DFT results

According to DFT-r2SCAN, the Σ19 (116)[1-10] symmetric tilt grain boundary in CsCl-type IrAl has a largest cavity radius, center to nearest nucleus of 2.14 Å. At the DLPNO-CCSD(T)/CBS//B3LYP-D4 plus ωB97M-V/SMD solvation level, the aqueous cleavage of the Si-H bond of SiH(SiH3)2-H (a cluster model of silicon) by HF2⁻ (1 further explicit water, etchant at 1 mol/L, associative path) (remark: this method missed its lab check; B3LYP-D4 and ωB97M-V disagree, so the saddle may be misplaced; with so few waters the separated reactants lie too high, so the etchant seems too reactive) shows a Gibbs free energy barrier at 25 °C (largest rise from the reactants or any preceding minimum) of 88.4 kJ/mol and a decadic logarithm of the Eyring–Polanyi rate per bond in s⁻¹ at 25 °C with etchant at 1 mol dm⁻³ of -2.7. According to RPBE//r²SCAN+rVV10, the reaction 1/2 S2(g) → S(surface) on initially bare Al(111), after adsorbing 7.3 S per nm² (0.83 nm² cell) (remark: r2SCAN+rVV10 missed its lab check; a rebuilt layer, which a real surface needn't reach) has an average reaction energy from zero to this coverage of -2.03 eV and a mean energy change of the reaction on going from 4.8 nm⁻² to this coverage of -1.94 eV. According to PBE0-D3(BJ), the gas-phase reaction SnF4(NH2Me) → SnF4 + MeNH2 has a R(Sn-N_LG) in the reactant, LG = leaving group of 2.246 Å, a total Wiberg-Mayer bond order to the leaving ligand of 0.40, a relaxed bond stiffness (inverse compliance) of the bond being cleaved of 117 N/m, a total Bader charge of the departing ligand in the reactant complex of 0.20 e and a vertical electronic dissociation energy (unrelaxed fragments) of 182 kJ/mol.